Computed values

a free-standing (112) film of 6 cation layers cut from anatase (I41/amd) TiO2, with 1 × (O replaced by NH) on each face per 29 Å² cell
functional: one-shot HSE06 on r²SCAN+rVV10 orbitals and geometries
remark: not checked against measurements; these methods wrongly put other TiO2 phases below rutile
energy relative to the bulk rutile (P42/mnm) phase and free NH3 and H2O at 0 K: 342.8 meV per cation
energy of the bulk counterpart above bulk rutile (P42/mnm): -90.5 meV per cation